Simulation summary

MACE-MPA-0 (machine-learned potential) predicts that trigonal Ta5Mo (space group P-3m1) has a formation energy per atom of -0.05 eV atom⁻¹. DFT (PBEsol) predicts that tetragonal UFe2Ge2 (space group I4/mmm) has a formation energy per atom of -0.26 eV atom⁻¹.